Calculated properties

At the DFT-r2SCAN level, an O atom (bonded to 2 In and 2 Zn at 1.96 to 2.17 Å) in amorphous InGaZnO4 with a low mass density of 5.53 g cm⁻³ (no defects, quench #1) (remark: such values missed their lab check; a learned potential made the glass) shows an oxygen-17 quadrupolar coupling C_Q of 3.24 MHz and a quadrupolar asymmetry parameter η_Q of 0.18.